Simulation summary

Q: What does HSE06 give for N on O's site next to Nb on Zr's site in monoclinic ZrO2 [P21/c] (charge -1, spin 1/2, on the O site with 4 Zr at a mean 2.21 Å, about C1 symmetry, nucleus: Nb with 6 O at 2.03 to 2.28 Å and 1 N at 2.04 Å, part of the defect and with the most spin) (remark: transition-metal guests' couplings missed their lab check; the orbital term is left out, and may be large)?
A: The axial ⁹³Nb hyperfine coupling b (A∥ = a + 2b) is -95.1 MHz.

Q: What does DD-PBE0 on HSE06 geometries give for the niobium-scandium pair (Nb_{Hf}–Sc_{Hf}) in monoclinic HfO2 (charge -1, spin 1/2, about C1 symmetry, nucleus: Nb with 7 O at 1.96 to 2.28 Å, part of the defect and with the most spin) (remark: transition-metal guests' couplings missed their lab check; the orbital term is left out, and may be large)?
A: The axial ⁹³Nb hyperfine coupling b (A∥ = a + 2b) is 112 MHz.

Task: estimate the DD-PBE0 on HSE06 geometries result for niobium incorporated on the gallium sublattice in wurtzite GaN (charge +1, spin 1/2, about C1 symmetry, nucleus: Nb with 4 N at 1.98 to 2.05 Å, part of the defect and with the most spin) (remark: transition-metal guests' couplings missed their lab check; the orbital term is left out, and may be large).
Answer: axial ⁹³Nb hyperfine coupling b (A∥ = a + 2b) -91.0 MHz

Task: estimate the HSE06 result for niobium incorporated on the silicon sublattice in 4H-SiC [P63mc] (4H polytype, charge -1, spin 1, on the quasi-cubic site of Si, about C3v symmetry, nucleus: Nb with 5 C at 2.08 to 2.78 Å, part of the defect and with the most spin) (remark: transition-metal guests' couplings missed their lab check; the orbital term is left out, and may be large).
Answer: axial ⁹³Nb hyperfine coupling b (A∥ = a + 2b) 22.2 MHz